CrGeSbO6 (space group P42nm, no. 102) | r2SCAN+U | incompressibility: 233 GPa
LuMgGaS4 (space group Imma) | r2SCAN | incompressibility: 73 GPa
SnVO2 (space group R-3m, no. 166) | r2SCAN | incompressibility: 133 GPa
Hf2Zr8ZnSb5 (space group I422) | r2SCAN | incompressibility: 121 GPa